monoclinic Ga₂Cu₂Te₃S (C2); r2SCAN+rVV10; formation energy -0.39 eV per atom
BaNi3Co2O10 (Cmcm), no spin; r2SCAN+U+rVV10; formation energy -1.23 eV per atom
Ti7N8 (R-3m); r2SCAN; formation energy -1.72 eV per atom
orthorhombic SnIn₂ZnN₄ (Pmn2₁); r2SCAN; formation energy -0.09 eV per atom
hexagonal Ni₃GeTe₂ (P6₃/mmc); PBEsol; formation energy -0.30 eV per atom
Zr14N19 (C2/m); r2SCAN; formation energy -1.74 eV per atom
tetragonal Mg₅Rb₅CsBr₂Cl₁₄ (I4mm); r2SCAN+rVV10; formation energy -2.26 eV per atom
monoclinic Li₂H₄TeO₆ (C2/m); r2SCAN+D4; formation energy -1.42 eV per atom
orthorhombic Cu₂NiSc (Pmmn); r2SCAN; formation energy -0.26 eV per atom
half-Heusler MnIrSb (F-43m); r2SCAN; formation energy -0.39 eV per atom
monoclinic NaGdAg₃Ir₃S₈O₃₂ (C2); r2SCAN; formation energy -1.33 eV per atom
orthorhombic TcTh (Cmcm); r2SCAN; formation energy -0.03 eV per atom